First-principles data

Within HSE, a complex of a zirconium-for-silicon substitution and a zirconium-for-silicon substitution (ZrSi–ZrSi) in low quartz (SiO2) (total magnetic moment 1 μB for q = +1 and 0 μB for q = 0) (remark: it has rearranged away from the named sites; the pair isn't bound at some charges; one vibration describes it poorly; from an extrapolated curve; such values missed their lab check) is found to have a Huang–Rhys factor S for relaxation in charge state +1 from the geometry of charge state 0 of 71.

C on N's site next to a vacancy of N in β-Si3N4 (P63/m) (on the N site with 3 Si neighbours at a mean 1.73 Å and the N site with 3 Si neighbours at a mean 1.74 Å, net spin 0 μB at charge 0 and 1 μB at charge -1) was studied in HSE (remark: one vibration describes it poorly; such values missed their lab check), where its Huang–Rhys factor S for relaxation in charge state 0 from the geometry of charge state -1 equals 41, its effective phonon frequency ħΩ for charge state 0 in the 0/-1 configuration coordinate diagram equals 24 meV, its Huang–Rhys factor S for relaxation in charge state -1 from the geometry of charge state 0 equals 43, its effective phonon frequency ħΩ for charge state -1 in the 0/-1 configuration coordinate diagram equals 33 meV and its emission linewidth at 0 K for hole capture by the -1 charge state equals 0.46 eV.

Within DD-r2SCAN, a complex of a nitrogen-for-oxygen substitution and a tin-for-indium substitution (NO–SnIn) in Ga1 In1 O4 Zn1 (P2/m, No. 10) (ordered cation arrangement, In site coordinated by 6 O (mean bond 2.19 Å), O site coordinated by 1 Ga + 3 In (mean bond 2.15 Å), magnetization 1 μB in the +3 charge state and 2 μB in the +2 charge state, metastable geometry in the +2 charge state) (remark: it has rearranged away from the named sites; one charge is never the lowest (negative U); the pair isn't bound at some charges; one vibration describes it poorly; from an extrapolated curve; such values missed their lab check) is found to have a Huang–Rhys factor S for relaxation in charge state +2 from the geometry of charge state +3 of 53.

Ir on Zr's site in monoclinic ZrO2 (P21/c) (net spin 0 μB at charge -1 and 1 μB at charge -2) was studied in HISS (remark: a lower electronic state was found; one charge is never the lowest (negative U); one vibration describes it poorly; from an extrapolated curve; such values missed their lab check), where its Huang–Rhys factor S for relaxation in charge state -2 from the geometry of charge state -1 equals 100.

Within r²SCAN, N on O's site in rhombohedral LaAlO3 (R-3c) (net spin 0 μB at charge +3 and 1 μB at charge +2, in a metastable form at charge +2) (remark: it has rearranged away from the named sites; one charge is never the lowest (negative U); one vibration describes it poorly; from an extrapolated curve; such values missed their lab check) is found to have a Huang–Rhys factor S for relaxation in charge state +3 from the geometry of charge state +2 of 27 and a Huang–Rhys factor S for relaxation in charge state +2 from the geometry of charge state +3 of 110.

A cadmium-site vacancy (VCd) in sphalerite-type CdTe (total magnetic moment 0 μB for q = 0 and 1 μB for q = -1) was studied in DD-r2SCAN (remark: one charge is never the lowest (negative U); one vibration describes it poorly; from an extrapolated curve; such values missed their lab check), where its Huang–Rhys factor S for relaxation in charge state 0 from the geometry of charge state -1 equals 64.

Within HISS, a complex of a nitrogen-for-oxygen substitution and the hydrogen interstitial (N_O–H_i) in bixbyite In2O3 (Ia-3, No. 206) (spin magnetic moments of 1 and 0 μB in charge states +3 and +2, respectively, metastable in charge state +3) (remark: it has rearranged away from the named sites; one charge is never the lowest (negative U); the pair isn't bound at some charges; one vibration describes it poorly; such values missed their lab check) is found to have a Huang–Rhys factor S for relaxation in charge state +3 from the geometry of charge state +2 of 56, an effective phonon frequency ħΩ for charge state +3 in the +3/+2 configuration coordinate diagram of 22 meV, a Huang–Rhys factor S for relaxation in charge state +2 from the geometry of charge state +3 of 50, an effective phonon frequency ħΩ for charge state +2 in the +3/+2 configuration coordinate diagram of 28 meV and a FWHM at 0 K of the luminescence from electron capture by a centre of charge +3 of 0.47 eV.

Within DD-r2SCAN, a complex of a nitrogen-for-arsenic substitution and the hydrogen interstitial (N_As–H_i) in zinc-blende GaAs (F-43m, No. 216) (spin magnetic moments of 1 and 0 μB in charge states 0 and -1, respectively, metastable in charge state 0) (remark: one vibration describes it poorly; from an extrapolated curve; such values missed their lab check) is found to have a Huang–Rhys factor S for relaxation in charge state 0 from the geometry of charge state -1 of 51.